Computed values

[PBEsol] La2GaZn2Ge (P-6m2): elastic modulus C33 = 82.00 GPa, elastic modulus C44 = 48.77 GPa, orientationally averaged unscreened plasma frequency = 3.245 eV, unscreened plasma energy in the basal plane = 3.687 eV, Drude plasma frequency for light polarized along c = 2.099 eV, ρ × λ (directional average) = 14.62 10⁻¹⁶ Ω m²
[PBEsol+D3] Sr2AuP (R-3m) (remark: doubtful: it relaxed to a cell whose proportions differ from the given one's by over 8%): elastic modulus C33 = 26.05 GPa, elastic modulus C44 = 35.71 GPa, polycrystalline Poisson's ratio ν (Hill average) = 0.274, v_L (polycrystal) = 2.865 km/s, S-wave velocity of the polycrystalline material = 1.599 km/s, Debye temperature from elastic constants = 172.2 K
[PBEsol] Ga3Al4P6Sb (R3m): elastic modulus C33 = 156.7 GPa, elastic modulus C44 = 36.97 GPa, polycrystalline Poisson's ratio ν (Hill average) = 0.277, H_V (empirical estimate) = 6.251 GPa, v_L (polycrystal) = 6.219 km/s, S-wave velocity of the polycrystalline material = 3.456 km/s
[PBEsol] AgCu2GaS4 (I-42m): elastic modulus C33 = 98.54 GPa, elastic modulus C44 = 25.47 GPa, polycrystalline Poisson's ratio ν (Hill average) = 0.403
[PBEsol] CaScSb (P4/nmm): elastic modulus C33 = 100.6 GPa, elastic modulus C44 = 30.16 GPa, orientationally averaged unscreened plasma frequency = 2.127 eV, unscreened plasma energy in the basal plane = 2.169 eV, Drude plasma frequency for light polarized along c = 2.041 eV, ρ × λ (directional average) = 23.62 10⁻¹⁶ Ω m²
[r2SCAN] Hf2MnRh (P4/mmm): elastic modulus C33 = 350.7 GPa, elastic modulus C44 = 71.40 GPa, polycrystalline Poisson's ratio ν (Hill average) = 0.300, v_L (polycrystal) = 4.809 km/s, S-wave velocity of the polycrystalline material = 2.571 km/s, Debye temperature from elastic constants = 338.0 K
[optPBE-vdW] CaPtLi2 (P4/mmm): elastic modulus C33 = 49.54 GPa, elastic modulus C44 = 15.13 GPa, orientationally averaged unscreened plasma frequency = 4.022 eV, unscreened plasma energy in the basal plane = 3.607 eV, Drude plasma frequency for light polarized along c = 4.743 eV, ρ × λ (directional average) = 20.93 10⁻¹⁶ Ω m²
[AM05] Cu2CdTiS4 (I-42m): elastic modulus C33 = 91.63 GPa, elastic modulus C44 = 19.00 GPa, polycrystalline Poisson's ratio ν (Hill average) = 0.395, v_L (polycrystal) = 4.825 km/s, S-wave velocity of the polycrystalline material = 2.012 km/s, Debye temperature from elastic constants = 250.2 K
[HSE06] TaGeSb (P4/nmm): elastic modulus C33 = 321.7 GPa, elastic modulus C44 = 85.95 GPa, polycrystalline Poisson's ratio ν (Hill average) = 0.230, v_L (polycrystal) = 4.942 km/s, S-wave velocity of the polycrystalline material = 2.926 km/s, Debye temperature from elastic constants = 362.4 K
[PBEsol] LaRu2Ga2B (P4/mmm): elastic modulus C33 = 252.8 GPa, elastic modulus C44 = 80.37 GPa, orientationally averaged unscreened plasma frequency = 2.776 eV, unscreened plasma energy in the basal plane = 2.683 eV, Drude plasma frequency for light polarized along c = 2.953 eV, ρ × λ (directional average) = 28.80 10⁻¹⁶ Ω m²
[PBEsol] LaYCN2O2 (P3m1): elastic modulus C33 = 205.6 GPa, elastic modulus C44 = 11.03 GPa, polycrystalline Poisson's ratio ν (Hill average) = 0.398, v_L (polycrystal) = 5.624 km/s, S-wave velocity of the polycrystalline material = 2.317 km/s, Debye temperature from elastic constants = 316.9 K
[HSE06] La2PtZnN (P4/mmm): elastic modulus C33 = 167.9 GPa, elastic modulus C44 = 45.18 GPa, polycrystalline Poisson's ratio ν (Hill average) = 0.288, v_L (polycrystal) = 4.257 km/s, S-wave velocity of the polycrystalline material = 2.324 km/s, Debye temperature from elastic constants = 281.0 K
[PBEsol] SrMgTiPt2 (I-4m2): elastic modulus C33 = 149.3 GPa, elastic modulus C44 = 26.70 GPa, orientationally averaged unscreened plasma frequency = 2.730 eV, unscreened plasma energy in the basal plane = 2.899 eV, Drude plasma frequency for light polarized along c = 2.356 eV, ρ × λ (directional average) = 18.71 10⁻¹⁶ Ω m²
[r2SCAN] magnesite (magnesium carbonate) (R-3c), at 15 GPa: elastic modulus C33 = 234.4 GPa, elastic modulus C44 = 88.13 GPa, polycrystalline Poisson's ratio ν (Hill average) = 0.283, v_L (polycrystal) = 9.682 km/s, S-wave velocity of the polycrystalline material = 5.324 km/s, Debye temperature from elastic constants = 871.2 K; vs expt.: MgCO3 (R-3c) at ambient pressure: Debye temperature 746.8 K (single crystal, 298 K, from elastic constants, Hill average from single-crystal elastic constants, ultrasonic pulse); MgCO3 (calcite type, R-3c) at ambient pressure: longitudinal speed of sound 8.241 km/s (298 K, Hill average of single-crystal stiffnesses, ultrasonic pulse), transverse speed of sound 4.751 km/s (298 K, Hill average of single-crystal stiffnesses, ultrasonic pulse); MgCO3 (magnesite, R-3c) at ambient pressure: C33 156 GPa (298 K), C44 54.8 GPa, Poisson's ratio 0.247
[PBEsol] Zr3NbV4Ge4 (I4mm): elastic modulus C33 = 332.8 GPa, elastic modulus C44 = 95.94 GPa, polycrystalline Poisson's ratio ν (Hill average) = 0.307, v_L (polycrystal) = 6.027 km/s, S-wave velocity of the polycrystalline material = 3.178 km/s, Debye temperature from elastic constants = 419.4 K
[PBEsol] CaPdRuGe2 (I-4m2): elastic modulus C33 = 172.8 GPa, elastic modulus C44 = 54.43 GPa, polycrystalline Poisson's ratio ν (Hill average) = 0.277, v_L (polycrystal) = 5.114 km/s, S-wave velocity of the polycrystalline material = 2.841 km/s, Debye temperature from elastic constants = 360.7 K
[GFN1-xTB (tight binding)] Ti2MoS5Se (P3m1) (remark: doubtful: it relaxed to a cell whose proportions differ from the given one's by over 8%): elastic modulus C33 = 70.90 GPa, elastic modulus C44 = 5.22 GPa, polycrystalline Poisson's ratio ν (Hill average) = 0.330
[PBEsol] Sr2RuAuSi2 (P-4m2): elastic modulus C33 = 19.05 GPa, elastic modulus C44 = 32.04 GPa, orientationally averaged unscreened plasma frequency = 2.892 eV, unscreened plasma energy in the basal plane = 2.800 eV, Drude plasma frequency for light polarized along c = 3.066 eV, ρ × λ (directional average) = 26.32 10⁻¹⁶ Ω m²
[PBEsol] PtPbBiO6 (P312): elastic modulus C33 = 73.99 GPa, elastic modulus C44 = 46.05 GPa, polycrystalline Poisson's ratio ν (Hill average) = 0.283, v_L (polycrystal) = 3.902 km/s, S-wave velocity of the polycrystalline material = 2.145 km/s, Debye temperature from elastic constants = 295.3 K
[PBEsol] HfTiGe2C4 (P3m1): elastic modulus C33 = 326.7 GPa, elastic modulus C44 = 18.44 GPa, polycrystalline Poisson's ratio ν (Hill average) = 0.358
[GFN1-xTB (tight binding)] Ge4PbC3 (P3m1): elastic modulus C33 = 251.6 GPa, elastic modulus C44 = 32.94 GPa, polycrystalline Poisson's ratio ν (Hill average) = 0.317, v_L (polycrystal) = 4.904 km/s, S-wave velocity of the polycrystalline material = 2.538 km/s, Debye temperature from elastic constants = 329.9 K
[LDA] ordered Cs1.5Li1.5Sb (R-3m): elastic modulus C33 = 22.34 GPa, elastic modulus C44 = 7.58 GPa, polycrystalline Poisson's ratio ν (Hill average) = 0.345, v_L (polycrystal) = 2.412 km/s, S-wave velocity of the polycrystalline material = 1.174 km/s, Debye temperature from elastic constants = 119.0 K
[HSE06] NbRhNi (P63/mmc): elastic modulus C33 = 470.8 GPa, elastic modulus C44 = 68.21 GPa, polycrystalline Poisson's ratio ν (Hill average) = 0.348, v_L (polycrystal) = 5.970 km/s, S-wave velocity of the polycrystalline material = 2.881 km/s, Debye temperature from elastic constants = 403.0 K
[PBEsol] BaAgAl3 (I4mm): elastic modulus C33 = 88.52 GPa, elastic modulus C44 = 45.30 GPa, orientationally averaged unscreened plasma frequency = 4.893 eV, unscreened plasma energy in the basal plane = 5.192 eV, ρ × λ (directional average) = 14.04 10⁻¹⁶ Ω m², in-plane ρλ product = 12.06 10⁻¹⁶ Ω m²
[HSE06] TiNiSi (P63mc): elastic modulus C33 = 269.4 GPa, elastic modulus C44 = 117.9 GPa, polycrystalline Poisson's ratio ν (Hill average) = 0.241, v_L (polycrystal) = 7.593 km/s, S-wave velocity of the polycrystalline material = 4.435 km/s, Debye temperature from elastic constants = 620.4 K
[PBEsol] SrPbF6 (strontium hexafluoroplumbate) (R-3): elastic modulus C33 = 112.9 GPa, elastic modulus C44 = 9.99 GPa, polycrystalline Poisson's ratio ν (Hill average) = 0.332, v_L (polycrystal) = 3.261 km/s, S-wave velocity of the polycrystalline material = 1.634 km/s, Debye temperature from elastic constants = 228.7 K
[PBEsol] In5N2PAs2 (R3m): elastic modulus C33 = 146.3 GPa, elastic modulus C44 = 25.17 GPa, polycrystalline Poisson's ratio ν (Hill average) = 0.331, H_V (empirical estimate) = 4.221 GPa, v_L (polycrystal) = 4.334 km/s, S-wave velocity of the polycrystalline material = 2.178 km/s
[PBEsol] NbNi4 (I4/m): elastic modulus C33 = 302.0 GPa, elastic modulus C44 = 118.9 GPa, orientationally averaged unscreened plasma frequency = 2.920 eV, unscreened plasma energy in the basal plane = 3.026 eV, Drude plasma frequency for light polarized along c = 2.697 eV, ρ × λ (directional average) = 12.11 10⁻¹⁶ Ω m²
[PBEsol] InGeSb (P6_3mc): elastic modulus C33 = 64.76 GPa, elastic modulus C44 = 25.62 GPa, polycrystalline Poisson's ratio ν (Hill average) = 0.310, v_L (polycrystal) = 3.208 km/s, S-wave velocity of the polycrystalline material = 1.682 km/s, Debye temperature from elastic constants = 189.8 K
[PBEsol] Au2AgZn4 (R-3m): elastic modulus C33 = 148.3 GPa, elastic modulus C44 = 15.27 GPa, polycrystalline Poisson's ratio ν (Hill average) = 0.402, v_L (polycrystal) = 3.586 km/s, S-wave velocity of the polycrystalline material = 1.452 km/s, Debye temperature from elastic constants = 193.2 K
[HSE06] NbPd4 (I4/m): elastic modulus C33 = 262.8 GPa, elastic modulus C44 = 102.5 GPa, polycrystalline Poisson's ratio ν (Hill average) = 0.347, v_L (polycrystal) = 5.082 km/s, S-wave velocity of the polycrystalline material = 2.457 km/s, Debye temperature from elastic constants = 332.3 K
[PBEsol] HfRuGa5 (P4/mmm): elastic modulus C33 = 199.5 GPa, elastic modulus C44 = 57.57 GPa, polycrystalline Poisson's ratio ν (Hill average) = 0.323, v_L (polycrystal) = 4.560 km/s, S-wave velocity of the polycrystalline material = 2.332 km/s, Debye temperature from elastic constants = 305.5 K